{"formula": "SiO2 in the amorphous state", "case": "one Kr atom, lowest-energy interstitial site of one cell, centre 3.09 Å from the nearest pristine host atom, shortest contact with the host Kr···O 3.16 Å", "xc": "r2SCAN on r2SCAN+rVV10 geometries", "remark": "not checked against measurements; a learned potential made the glass", "solution energy (from the free gas, negative if bound) [eV]": 0.01}
{"formula": "organosilicate glass (SiCOH) with two methyl groups to three Si (modelled as Si27C18O45H54)", "case": "one H2O molecule, at one cell's lowest site, centred 2.75 Å from the nearest atom of the undisturbed glass, closest contact H to O 2.10 Å", "xc": "PBE0-D3(BJ) on r2SCAN+rVV10 geometries", "remark": "not checked against measurements; the glass is a bond-switching model", "solution energy (from the free gas, negative if bound) [eV]": -0.54}
{"formula": "MoP", "sg": "P-6m2", "case": "Co(Mo) center", "xc": "optB86b-vdW on r2SCAN geometries", "remark": "not checked against measurements", "solution energy (against bulk Co and bulk Mo) [eV]": 1.50}
{"formula": "TiAl", "sg": "P4/mmm", "case": "S(i) center, most favorable position, S surrounded by 4 Ti and 2 Al atoms, with respect to S in gaseous S2", "xc": "PBEsol on rescaled r2SCAN geometries", "remark": "not checked against measurements; run without spin, though r2SCAN would give the crystal moments", "solution energy (without zero-point energy) [eV]": -0.70, "solution energy (with zero-point energy from r2SCAN) [eV]": -0.64}
{"formula": "Mo interstitial in a-HfSiO4", "case": "charge state +4, E_F at midgap, averaged over the lowest-energy site of each cell", "xc": "DFT-r2SCAN", "remark": "not checked against measurements; a learned potential made the glass", "solution energy (against bulk Mo) [eV]": 3.57, "solution energy (against a free Mo atom) [eV]": -2.04}
{"formula": "Ta2C", "sg": "P-3m1", "case": "Ag(C) center, chemical potentials bounded by the elemental phases or spontaneous vacancy formation, competing compounds not considered", "xc": "PBEsol on r2SCAN geometries", "remark": "not checked against measurements", "solution energy (Ta-rich, Ag from bulk Ag) [eV]": 6.80, "solution energy (C-rich, Ag from bulk Ag) [eV]": 8.80}
{"formula": "WC", "sg": "P-6m2", "case": "Mn on C's site, rich limits set by the pure elements or spontaneous vacancies, ignoring other compounds", "xc": "PBEsol on r2SCAN geometries", "remark": "not checked against measurements", "solution energy (W-rich, Mn from bulk Mn) [eV]": 4.78, "solution energy (C-rich, Mn from bulk Mn) [eV]": 5.27}
{"formula": "interstitial Mg solute atom in organically modified silicate glass (SiCOH) with two methyl groups to every three Si", "case": "charge state +1, E_F at midgap, averaged over the lowest-energy site of each cell", "xc": "DD-PBE0 on r2SCAN geometries", "remark": "not checked against measurements; the glass is a bond-switching model", "solution energy (against a free Mg atom) [eV]": -1.02}
{"formula": "Mo interstitial in a-SiO2", "case": "charge state +1, E_F at midgap, averaged over the lowest-energy site of each cell", "xc": "PBEsol on r2SCAN geometries", "remark": "not checked against measurements; a learned potential made the glass; this method may prefer other sites", "solution energy (against bulk Mo) [eV]": 5.17, "solution energy (against a free Mo atom) [eV]": -1.94}
{"formula": "an extra Al atom in amorphous Al2SiO5", "case": "charge 0, mean over cells' lowest sites", "xc": "HSE06 on r2SCAN geometries", "remark": "not checked against measurements; a learned potential made the glass", "solution energy (against a free Al atom) [eV]": -1.90}
{"formula": "amorphous SiCN:H with a hydrogen content of 21 at.% (simulation cell Si46N32C26H28)", "case": "one CH4 molecule, lowest-energy site in one cell, centered 2.16 Å from the nearest atom of the pristine glass, shortest H–H contact 1.79 Å", "xc": "PBE0-D3(BJ) on r2SCAN+rVV10 geometries", "remark": "not checked against measurements; the glass is a bond-switching model; for the intact gas, which may also react with the glass", "solution energy (from the free gas, negative if bound) [eV]": 0.08}
{"formula": "Li interstitial in a-Zr2Al2O7", "case": "charge state +1, E_F at midgap, averaged over the lowest-energy site of each cell", "xc": "HSE06 on r2SCAN geometries", "remark": "not checked against measurements; a learned potential made the glass", "solution energy (against a free Li atom) [eV]": -4.01}
{"formula": "an extra Zn atom in hydrogenated amorphous silicon carbonitride (SiCN:H) with 39% H", "case": "charge +1, Fermi level at mid-gap, mean over cells' lowest sites", "xc": "PBEsol on r2SCAN geometries", "remark": "not checked against measurements; the glass is a bond-switching model", "solution energy (against bulk Zn) [eV]": 2.28, "solution energy (against a free Zn atom) [eV]": 0.70}
{"formula": "AuAl2", "sg": "Fm-3m", "case": "oxygen trapped by the gold vacancy, O adjacent to 3 Al, relative to the defect-free crystal and gas-phase O2, pure Au as reservoir for the removed Au", "xc": "DFT-r2SCAN", "remark": "not checked against measurements", "solution energy (without zero-point energy) [eV]": -0.78, "solution energy (with zero-point energy) [eV]": -0.76}
{"formula": "HfC", "sg": "Fm-3m", "case": "Cu on Hf's site, rich limits set by the pure elements or spontaneous vacancies, ignoring other compounds", "xc": "optB86b-vdW on r2SCAN geometries", "remark": "not checked against measurements", "solution energy (Hf-rich, Cu from bulk Cu) [eV]": 6.40, "solution energy (C-rich, Cu from bulk Cu) [eV]": 4.98}
{"formula": "RuTi", "sg": "Pm-3m", "case": "Co(Ru) center, chemical potentials bounded by the elemental phases or spontaneous vacancy formation, competing compounds not considered", "xc": "DFT-r2SCAN", "remark": "not checked against measurements", "solution energy (Ru-rich, Co from bulk Co) [eV]": 1.01, "solution energy (Ti-rich, Co from bulk Co) [eV]": -0.68}
{"formula": "Mo_i in a-SiN:H ([H] = 20 at.%)", "case": "charge state +4, E_F at midgap, averaged over the lowest-energy site of each cell", "xc": "DD-PBE0 on r2SCAN geometries", "remark": "not checked against measurements; the glass is a bond-switching model; charge or spin leaves the guest in some cells", "solution energy (against a free Mo atom) [eV]": 2.40}
{"formula": "one Li atom incorporated in the a-SiC:H network with 42% H", "case": "charge state +1, E_F at midgap, averaged over the lowest-energy site of each cell", "xc": "HSE06 on r2SCAN geometries", "remark": "not checked against measurements; the glass is a bond-switching model; the glass settled further in some cells", "solution energy (against a free Li atom) [eV]": -1.52}
{"formula": "Ti2N", "sg": "P4_2/mnm", "case": "Si(Ti) center, chemical potentials bounded by the elemental phases or spontaneous vacancy formation, competing compounds not considered", "xc": "PBEsol on r2SCAN geometries", "remark": "not checked against measurements", "solution energy (Ti-rich, Si from bulk Si) [eV]": 3.01, "solution energy (N-rich, Si from bulk Si) [eV]": 0.80}
{"formula": "a-SiOCN (11 at.% H, Si40O40N18C10H14 supercell)", "case": "one Ne atom, lowest-energy interstitial site of one cell, centre 2.88 Å from the nearest pristine host atom, shortest contact with the host Ne···H 2.87 Å", "xc": "PBE0-D3(BJ) on r2SCAN+rVV10 geometries", "remark": "not checked against measurements; the glass is a bond-switching model", "solution energy (from the free gas, negative if bound) [eV]": -0.08}
{"formula": "excess Sb atom dissolved in porous OSG (SiCOH) at two methyl groups per three Si", "case": "in the 0 charge state, mean over the most stable site of each cell", "xc": "PBEsol on r2SCAN geometries", "remark": "not checked against measurements; the glass is a bond-switching model", "solution energy (against bulk Sb) [eV]": 2.30, "solution energy (against a free Sb atom) [eV]": -0.80}
{"formula": "amorphous SiO2 with one OH group per six Si atoms (Si36O75H6 model)", "case": "one Xe atom, lowest-energy interstitial site of one cell, centre 3.49 Å from the nearest pristine host atom, shortest contact with the host Xe···O 3.56 Å", "xc": "r2SCAN+rVV10", "remark": "not checked against measurements; the glass is a bond-switching model", "solution energy (from the free gas, negative if bound) [eV]": -0.41, "zero-point correction to the solution energy [eV]": 0.01}
{"formula": "TaSi2", "sg": "P6_222", "case": "Co(i) center", "xc": "RPBE on r2SCAN geometries", "remark": "not checked against measurements", "solution energy (against bulk Co) [eV]": 1.10}
{"formula": "Ni2Al3", "sg": "P-3m1", "case": "oxygen trapped by the nickel vacancy, O adjacent to 4 Al, relative to the defect-free crystal and gas-phase O2, pure Ni as reservoir for the removed Ni", "xc": "RPBE on rescaled r2SCAN geometries", "remark": "not checked against measurements", "solution energy (without zero-point energy) [eV]": -1.08, "solution energy (with zero-point energy from r2SCAN) [eV]": -1.06}
{"formula": "NiSi", "sg": "Pnma", "case": "Pd(Ni) center", "xc": "RPBE on r2SCAN geometries", "remark": "not checked against measurements", "solution energy (against bulk Pd and bulk Ni) [eV]": 0.18}
{"formula": "WN", "sg": "Pm-3m", "case": "Mn(W) center", "xc": "RPBE on r2SCAN geometries", "remark": "not checked against measurements", "solution energy (against bulk Mn and bulk W) [eV]": 0.84}
{"formula": "Mo3Al", "sg": "Pm-3n", "case": "fluorine trapped by the molybdenum vacancy, 1 Al and 2 Mo around the F atom, energy to form the vacancy counted, F2 gas as the F source, removed Mo placed in a pure Mo reservoir", "xc": "r2SCAN+rVV10 on rescaled r2SCAN geometries", "remark": "not checked against measurements", "solution energy (without zero-point energy) [eV]": 1.30, "solution energy (with zero-point energy from r2SCAN) [eV]": 1.32}
{"formula": "Na interstitial in a-ZnSnO3", "case": "charge state +1, E_F at midgap, averaged over the lowest-energy site of each cell", "xc": "HSE06 on r2SCAN geometries", "remark": "not checked against measurements; a learned potential made the glass", "solution energy (against a free Na atom) [eV]": -3.96}
{"formula": "NiAl", "sg": "Pm-3m", "case": "Ru on Al's site, rich limits set by the pure elements or spontaneous vacancies, ignoring other compounds", "xc": "optB86b-vdW on r2SCAN geometries", "remark": "not checked against measurements", "solution energy (Ni-rich, Ru from bulk Ru) [eV]": 0.78, "solution energy (Al-rich, Ru from bulk Ru) [eV]": 1.84}
{"formula": "TiAlN2", "sg": "I4_1/amd", "case": "Si(N) center, atomically ordered alloy", "xc": "DFT-r2SCAN", "remark": "not checked against measurements", "solution energy (against bulk Si and N2) [eV]": 8.78}
{"formula": "an extra Ru atom in amorphous TiO2", "case": "charge 0, mean over cells' lowest sites", "xc": "PBEsol on r2SCAN geometries", "remark": "not checked against measurements; a learned potential made the glass", "solution energy (against bulk Ru) [eV]": 2.06, "solution energy (against a free Ru atom) [eV]": -5.71}
{"formula": "Cu interstitial in a-Ta4N", "case": "largest interstitial voids as initial sites, relaxed, arithmetic mean over sites", "xc": "PBEsol on r2SCAN geometries", "remark": "not checked against measurements; a learned potential made the glass", "solution energy (against bulk Cu) [eV]": -0.33}